At the Boltzmann equation in r2SCAN+U level, YMnFeO5 (Pbam) (remark: without scattering by spins) shows a r2SCAN+U Boltzmann-transport phonon thermal conductivity anisotropy factor (highest/lowest direction) at T = 300 K of 1.75, a lattice thermal conductivity along the least conductive direction at 300 K (BTE, r2SCAN+U) of 7.10 W m-1 K-1 and an average κ_lat (r2SCAN+U, 300 K) of 9.92 W m-1 K-1.
At the HSE level, MgTiV(PO4)3 (R3c, #161) (temperature: 300) (remark: without scattering by spins) shows a HSE06 BTE lattice thermal conductivity κL in the best-conducting direction at 300 K of 3.72 W m-1 K-1, a directionally averaged lattice thermal conductivity κL of the isotopically pure crystal at 300 K from the HSE06 phonon BTE of 3.55 W m-1 K-1, a BTE-calculated a-axis lattice thermal conductivity κL at T = 300 K at the HSE06 level of 3.23 W m-1 K-1, a BTE-calculated LTC along the b axis at 300 K using HSE06 of 3.72 W m-1 K-1 and a c-axis lattice thermal conductivity at 300 K from the Boltzmann transport equation with HSE06 of 3.40 W m-1 K-1.